First-principles data

hydroxylated α-cristobalite SiO$_{2}$(101) with 4.9 single silanols per nm², reaction O-VO(OiPr)2* + H2O + H2O → O-VO(OH)(OiPr)* + iPrOH + H2O (co-reactant's ligand exchange; following O-H* + VO(OiPr)3 → O-VO(OiPr)2* + iPrOH; the grafted V is bonded to one O of the surface), in-plane supercell area 1.63 nm²
functional: r²SCAN+rVV10
Bader charge of the reacting V atom at the transition state: 2.29 e

β-Ga$_{2}$O$_{3}$ (space group C2/m), pair made of a S-on-O substitution and H in an interstitial position, 3-coordinate O site, mean O–Ga bond length 1.91 Å, spin-only moments 1 μB (charge +2) and 0 μB (charge +1)
functional: DFT-HSE06
remark: one charge is never the lowest (negative U); the pair isn't bound at some charges; the host also self-traps holes; such energies were too low in their lab check
vertical photoionization energy (hole release from charge +2): 1.95 eV

monoclinic ZrO2 (space group P21/c), Pb on Zr's site, net spin 1 μB at charge +1 and 0 μB at charge 0
functional: DD-r²SCAN
remark: from an extrapolated curve; such values missed their lab check
relaxation energy (charge +1, from the geometry of charge 0): 1.15 eV
Huang Rhys factor (charge +1, from the geometry of charge 0): 31

amorphous mixed oxide of indium, gallium and zinc in the atomic proportions 3:1:1, H atom (neighbours In at 1.73 Å (which has 5 O); nearest O at 2.46 and 2.49 Å) at interstitial H (charge -1; as H on metal; nearest metals In at 1.7 Å, Ga at 2.4 Å, Ga at 2.9 Å, In at 2.9 Å and In at 3.2 Å)
functional: DFT-r2SCAN
remark: such values missed their lab check, which had only other elements; a learned potential made the glass; usually not the lowest form at this charge
quadrupole coupling C_Q of ²H: 0.063 MHz
field-gradient asymmetry η: 0.06

polar orthorhombic (Pca21) ZrO$_{2}$ with Ti on 12.5% of the cation sites, (111) thin film, in-plane biaxial strain +2%, one Zr$_{28}$Ti$_{4}$O$_{64}$ quasirandom supercell, homogeneous ferroelectric switching along the Pbcm path in which O²⁻ penetrates the cation planes
functional: r²SCAN+rVV10
remark: this method missed its lab check; the polar phase is strongly distorted; real films switch at far lower fields
intrinsic coercive field from the path's steepest slope (forward): 11.8 MV/cm
intrinsic coercive field from the path's steepest slope (backward): 12.4 MV/cm

substitutional Cu on the Si sublattice at the Σ9 (221)[1-10] symmetric tilt boundary in fluorite CoSi$_{2}$, GB solute coverage = 2.36 atoms nm⁻²
functional: LAK + Landauer transport
remark: the same calculation in r2SCAN missed its lab check on pure metals' clean boundaries; may not be converged
specific resistance added to the clean boundary's: -0.27 fΩ m²
specific resistance: 1.79 fΩ m²
mean electron reflection probability: 59.1 %
Landauer conductance per area: 0.3306 ×10¹⁵ S/m²

surface-hydroxylated α-Al$_{2}$O$_{3}$(0001) with bridge-bonded OH at an areal density of 15.3 nm⁻², band of the rock of CH3 bonded to Si (the 2nd highest in wavenumber of 3 such; 2 modes per cell) at the reacting site before the step O-SiMe3* + TiCl4 → O-TiCl3* + SiMe3Cl (earlier: SiMe3(NMe2) binds at O-H and loses NMe2 as HNMe2), 1.4 nm² per periodic cell
functional: rev-vdW-DF2
remark: not checked against measurements
infrared intensity (per cell, field normal to the surface): 3.1 km/mol

NbN (space group Fm-3m), (110) equi-biaxial tensile straining with free Poisson relaxation perpendicular to the plane
functional: DFT-r2SCAN
remark: in r2SCAN the structure is unstable, or nearly so, even before it's strained
distance between the Nb-N neighbours that the load stretches most (at 18% biaxial strain): 2.603 Å
distance between the Nb-N neighbours that the load stretches most (at 20% biaxial strain): 2.647 Å
distance between the Nb-N neighbours that the load stretches most (at 22% biaxial strain): 2.691 Å
distance between the Nb-N neighbours that the load stretches most (at 24% biaxial strain): 2.735 Å
distance between the Nb-N neighbours that the load stretches most (at 26% biaxial strain): 2.779 Å
distance between the Nb-N neighbours that the load stretches most (at 28% biaxial strain): 2.823 Å